DFT results

We ran r²SCAN+rVV10 on partially Br-substituted Si(100)-(2×1):H (one H per dimer atom, 0.8 H nm⁻² exchanged for Br) (1.18 nm² cell) (remark: this method missed its lab check on level shifts) and found that its E_HOMO of the slab (vs. vacuum level) is -5.42 eV and its CBM of the slab vs. vacuum is -3.99 eV.

When the etch step (*O)3Sn(OH) + HCl(g) → (*O)3SnCl + H2O(g) (HCl replacing OH; Sn in place of the reacting Si atom) on α-cristobalite SiO2(101) slab terminated by 4.9 single Si–OH groups per nm² of surface (1.63 nm² cell) is calculated with r²SCAN+rVV10, the E_HOMO − E_vac of the slab before reaction is -8.28 eV, the vacuum-aligned LUMO level of the starting slab is -3.25 eV, the vacuum-aligned highest occupied level of the product slab, free of gaseous products is -8.12 eV and the vacuum-referenced energy of the slab's lowest unoccupied state after reaction and desorption of any volatile product is -3.20 eV.